Simulation summary

Compound; Symmetry; Functional; Site-resolved spin magnetic moment of Ru [Bohr magnetons]
B2 RuGa; Pm-3m, no. 221; HSEsol; 0.22
9R-BaRuO3; R-3m, no. 166; HSE; 1.03
layered perovskite Sr2RuO4; I4/mmm, no. 139; optB86b-vdW; 0.00
rutile-type RuO2; -; DFT-LDA; 0.00